Simulation summary

[r²SCAN] baddeleyite (zirconia), defect pair of a F dopant on an O site and a Mg dopant on a Zr site, most favourable atomic arrangement for each defect charge (remark: not checked against measurements): lowest principal value of the force dipole tensor at defect charge q = -1, Fermi level at the top of the valence band (positive when it dilates the crystal) = -4.6 eV, median eigenvalue of Pij for q = -1 and EF = Ev (positive = lattice expansion) = -0.1 eV, highest principal component of the elastic dipole tensor, P_max (charge state -1, Fermi level at the valence band maximum, positive for expansion of the host) = 3.0 eV
[DD-r2SCAN] theta-alumina, defect pair of a F dopant on an O site and a Mg dopant on an Al site, most favourable atomic arrangement for each defect charge (remark: not checked against measurements): lowest principal value of the force dipole tensor at defect charge q = -2, Fermi level at the top of the valence band (positive when it dilates the crystal) = 7.7 eV, median eigenvalue of Pij for q = -2 and EF = Ev (positive = lattice expansion) = 13.8 eV, highest principal component of the elastic dipole tensor, P_max (charge state -2, Fermi level at the valence band maximum, positive for expansion of the host) = 20.3 eV
[r²SCAN] zircon-type hafnium silicate, defect pair of an Y dopant on a Hf site and an Y dopant on a Hf site, most favourable atomic arrangement for each defect charge (remark: the pair may not be bound; not checked against measurements): lowest principal value of the force dipole tensor at defect charge q = -2, Fermi level at the top of the valence band (positive when it dilates the crystal) = 26.9 eV, median eigenvalue of Pij for q = -2 and EF = Ev (positive = lattice expansion) = 27.4 eV, highest principal component of the elastic dipole tensor, P_max (charge state -2, Fermi level at the valence band maximum, positive for expansion of the host) = 29.8 eV
[DD-r2SCAN] anatase titanium dioxide (space group No. 141), defect pair of a N dopant on an O site and an Y dopant on a Ti site, most favourable atomic arrangement for each defect charge (remark: the supercell may bias an open shell's anisotropy; not checked against measurements): lowest principal value of the force dipole tensor at defect charge q = +1, Fermi level at the top of the valence band (positive when it dilates the crystal) = 24.9 eV, median eigenvalue of Pij for q = +1 and EF = Ev (positive = lattice expansion) = 25.9 eV, highest principal component of the elastic dipole tensor, P_max (charge state +1, Fermi level at the valence band maximum, positive for expansion of the host) = 29.6 eV
[DD-r2SCAN] wurtzite gallium nitride (space group No. 186), defect pair of a Cd dopant on a Ga site and a N vacancy defect, most favourable atomic arrangement for each defect charge (remark: not checked against measurements): lowest principal value of the force dipole tensor at defect charge q = +2, Fermi level at the top of the valence band (positive when it dilates the crystal) = 14.6 eV, median eigenvalue of Pij for q = +2 and EF = Ev (positive = lattice expansion) = 19.7 eV, highest principal component of the elastic dipole tensor, P_max (charge state +2, Fermi level at the valence band maximum, positive for expansion of the host) = 23.3 eV
[HSE] rutile tin dioxide, defect pair of an Al dopant on a Sn site and a Zn dopant on a Sn site, most favourable atomic arrangement for each defect charge (remark: the pair may not be bound; not checked against measurements): lowest principal value of the force dipole tensor at defect charge q = -3, Fermi level at the top of the valence band (positive when it dilates the crystal) = -9.3 eV, median eigenvalue of Pij for q = -3 and EF = Ev (positive = lattice expansion) = -4.7 eV, highest principal component of the elastic dipole tensor, P_max (charge state -3, Fermi level at the valence band maximum, positive for expansion of the host) = -2.0 eV
[HSE] 4H-silicon carbide, defect pair of a P dopant on a Si site and a Ti dopant on a Si site, most favourable atomic arrangement for each defect charge (remark: not checked against measurements): lowest principal value of the force dipole tensor at defect charge q = +1, Fermi level at the top of the valence band (positive when it dilates the crystal) = -3.1 eV, median eigenvalue of Pij for q = +1 and EF = Ev (positive = lattice expansion) = 5.3 eV, highest principal component of the elastic dipole tensor, P_max (charge state +1, Fermi level at the valence band maximum, positive for expansion of the host) = 8.5 eV
[r²SCAN] zinc blende indium phosphide (space group No. 216), defect pair of a C dopant on a P site and P on the In site, most favourable atomic arrangement for each defect charge: lowest principal value of the force dipole tensor at defect charge q = +1, Fermi level at the top of the valence band (positive when it dilates the crystal) = -19.3 eV, median eigenvalue of Pij for q = +1 and EF = Ev (positive = lattice expansion) = -16.6 eV, highest principal component of the elastic dipole tensor, P_max (charge state +1, Fermi level at the valence band maximum, positive for expansion of the host) = -16.6 eV
[DD-r2SCAN] α-quartz SiO2 (space group P3221), Hf on Si's site next to Mg on Si's site, in its lowest form at each charge (remark: the supercell may bias an open shell's anisotropy; depends on the cell's size; not checked against measurements): lowest principal value of the force dipole tensor at defect charge q = -1, Fermi level at the top of the valence band (positive when it dilates the crystal) = -10.1 eV, median eigenvalue of Pij for q = -1 and EF = Ev (positive = lattice expansion) = 8.0 eV, highest principal component of the elastic dipole tensor, P_max (charge state -1, Fermi level at the valence band maximum, positive for expansion of the host) = 21.5 eV
[DD-r2SCAN] CuAu-I ordered In0.5Ga0.5As, Ir dopant on a Ga site, ordered alloy, lowest-energy configuration for each charge state (remark: the spin is unsure; not checked against measurements): lowest eigenvalue of the elastic dipole tensor in charge state 0 (positive for lattice expansion) = -4.6 eV, middle principal value of the elastic dipole tensor Pij at q = 0 (positive = expands the crystal) = 0.3 eV, largest principal value of the elastic dipole tensor in charge state 0 (positive for lattice expansion) = 0.3 eV
[GGA-PBEsol] α-quartz germanium dioxide, In interstitial, in the lowest-energy configuration along its migration path (remark: a rival form or path lies close; not checked against measurements): lowest principal value of the force dipole tensor at defect charge q = +3, Fermi level at the top of the valence band (positive when it dilates the crystal) = -2.0 eV, median eigenvalue of Pij for q = +3 and EF = Ev (positive = lattice expansion) = 3.7 eV, highest principal component of the elastic dipole tensor, P_max (charge state +3, Fermi level at the valence band maximum, positive for expansion of the host) = 5.0 eV
[DD-r2SCAN] zinc-blende GaAs (space group F-43m), S on As's site next to a vacancy of Ga, in its lowest form at each charge: lowest principal value of the force dipole tensor at defect charge q = -2, Fermi level at the top of the valence band (positive when it dilates the crystal) = -8.3 eV, median eigenvalue of Pij for q = -2 and EF = Ev (positive = lattice expansion) = -8.3 eV, highest principal component of the elastic dipole tensor, P_max (charge state -2, Fermi level at the valence band maximum, positive for expansion of the host) = -6.2 eV
[HSE] zinc-blende GaP (space group F-43m), Hg on Ga's site, in its lowest form at each charge (remark: not checked against measurements): lowest eigenvalue of the elastic dipole tensor in charge state 0 (positive for lattice expansion) = 0.3 eV, middle principal value of the elastic dipole tensor Pij at q = 0 (positive = expands the crystal) = 6.9 eV, largest principal value of the elastic dipole tensor in charge state 0 (positive for lattice expansion) = 6.9 eV
[HSE] β-gallium oxide, defect pair of a Ca dopant on a Ga site and an O vacancy defect, most favourable atomic arrangement for each defect charge (remark: the supercell may bias an open shell's anisotropy; not checked against measurements): lowest principal value of the force dipole tensor at defect charge q = +2, Fermi level at the top of the valence band (positive when it dilates the crystal) = 2.4 eV, median eigenvalue of Pij for q = +2 and EF = Ev (positive = lattice expansion) = 7.4 eV, highest principal component of the elastic dipole tensor, P_max (charge state +2, Fermi level at the valence band maximum, positive for expansion of the host) = 10.8 eV
[RPBE] rock salt tantalum carbide (space group No. 225), defect pair of a N dopant on a C site and a C vacancy defect, in the lowest-energy configuration along its migration path (remark: a rival form or path lies close; not checked against measurements): algebraically smallest eigenvalue of Pij, the elastic dipole tensor (positive if the crystal expands) = -4.4 eV, P2, elastic dipole tensor eigenvalue with P1 ≤ P2 ≤ P3 (positive for expansion) = -4.2 eV, highest principal component of the elastic dipole tensor, P_max (positive for expansion of the host) = -4.0 eV
[HSE] beta-silicon nitride (space group No. 176), defect pair of a Mg dopant on a Si site and Si on the N site, most favourable atomic arrangement for each defect charge (remark: not checked against measurements): lowest principal value of the force dipole tensor at defect charge q = +3, Fermi level at the top of the valence band (positive when it dilates the crystal) = -13.2 eV, median eigenvalue of Pij for q = +3 and EF = Ev (positive = lattice expansion) = 1.0 eV, highest principal component of the elastic dipole tensor, P_max (charge state +3, Fermi level at the valence band maximum, positive for expansion of the host) = 15.9 eV